Calculated properties

Within HSE06, neutral strontium on the calcium site (Sr_Ca) in Na₃Sr₂CaSb₂Bi in Amm2 (calculated in a cell of 36 atoms) is found to have a calculated largest E_g near the Fermi energy of 1.223 eV and a calculated gap between the highest occupied and lowest unoccupied levels of 1.223 eV.